Q: What does r²SCAN give for Cu2GaAlO4 (space group P-3m1) (remark: without LO-TO splitting)?
A: The highest Γ-point phonon frequency is 794 cm⁻¹.

Task: estimate the r²SCAN result for InAlPAs (space group P3m1) (+4.5% shear strain between [1-100] and [0001]).
Answer: static dielectric constant κ 11.4